Simulation summary

Calculations on Nb_V in L12 VIr₃ (1 in 8) with rev-vdW-DF2 yield a D(E) averaged from about 0.4 eV below to about 0.4 eV above EF of 0.644 states/eV per atom.

Calculations on Ta_Mo (8-fold site) in Nb₃WMo₄ (P4/mmm) (6.25% Ta) with HSE12s yield a D(E) averaged from about 0.4 eV below to about 0.4 eV above EF of 0.513 states/eV per atom.

Calculations on Hf₃ZrIn₃ (P6₃/m) with r²SCAN yield a D(E) averaged from about 0.4 eV below to about 0.4 eV above EF of 0.641 states/eV per atom.

Calculations on Zr₂TiMo₃N₆ (P312) with HSE (remark: doubtful: the cell's symmetry or starting geometry may have kept it from a lower structure) yield a D(E) averaged from about 0.4 eV below to about 0.4 eV above EF of 0.259 states/eV per atom.

Calculations on Zn_Al (next to 4 Rh and 4 Ru) in RuRhCoAl₃ (P4mm) (1 in 12) with r²SCAN yield a D(E) averaged from about 0.4 eV below to about 0.4 eV above EF of 0.414 states/eV per atom.

With r²SCAN, we obtain for Lu₆Al₂N (Fm3̄m) a D(E) averaged from about 0.4 eV below to about 0.4 eV above EF of 0.717 states/eV per atom, a Hill shear modulus of 50.52 GPa, a polycrystalline Young's modulus (Hill) of 123.5 GPa, a C11 of 125.7 GPa, a C12 of 48.36 GPa and a C44 of 60.41 GPa.

With GGA-PBEsol, we obtain for W_Bi in Y₂BiO₂ (I4/mmm) (1 in 5) a D(E) averaged from about 0.4 eV below to about 0.4 eV above EF of 0.389 states/eV per atom.

Calculations on SnTe₃ (P4/mmm) with r²SCAN yield a D(E) averaged from about 0.4 eV below to about 0.4 eV above EF of 0.458 states/eV per atom.

Calculations on Ir_Pt in Ca₂RhPt₃ (R3̄m) (1 in 12) with r2SCAN+D3(BJ) yield a D(E) averaged from about 0.4 eV below to about 0.4 eV above EF of 0.436 states/eV per atom.

With r2SCAN+SOC, we obtain for La₂Zn₅Al₃ (P4̄m2) a D(E) averaged from about 0.4 eV below to about 0.4 eV above EF of 0.415 states/eV per atom.

With HLE17, we obtain for SrCa2Pd2 (P4/mbm) a D(E) averaged from about 0.4 eV below to about 0.4 eV above EF of 0.460 states/eV per atom.

Calculations on Fe_Ru in Ru₂Ni₃PtAl₆ (P4/mmm) (1 in 8) with r²SCAN yield a D(E) averaged from about 0.4 eV below to about 0.4 eV above EF of 0.380 states/eV per atom.

With LDA, we obtain for SrPd₄Si₂ (P4₂/mnm) a D(E) averaged from about 0.4 eV below to about 0.4 eV above EF of 0.464 states/eV per atom.

Calculations on Cl substituting for C in α-Ta2C (P-3m1) (25% Cl) with WC yield a D(E) averaged from about 0.4 eV below to about 0.4 eV above EF of 0.472 states/eV per atom.

With r2SCAN+SOC, we obtain for Mg substituting for In in Sr2Au4InSn3 (P-4m2) (1 in 4) a D(E) averaged from about 0.4 eV below to about 0.4 eV above EF of 0.371 states/eV per atom.

With LDA, we obtain for Ti₆FeIn₂ (P6̄2m) a D(E) averaged from about 0.4 eV below to about 0.4 eV above EF of 1.281 states/eV per atom.